Simulation summary

| Crystal | Space group | Theory | Volume [Å³/atom] |
|---|---|---|---|
| Ti4N5 | P-1, triclinic | r²SCAN | 10.2 |